formula, symmetry, case, functional, lattice thermal conductivity κL [W/mK], isotopically pure lattice thermal conductivity [W/mK], lattice thermal conductivity κL for 100 nm grains [W/mK], thermal diffusivity due to phonons [mm²/s], anharmonic phonon linewidth as a percentage of phonon frequency (weighted by heat capacity)
In2C3N6, "R-3c, No. 167", at 600 kelvin, r2SCAN, 3.7, 3.8, 2.9, 1.6, 5.9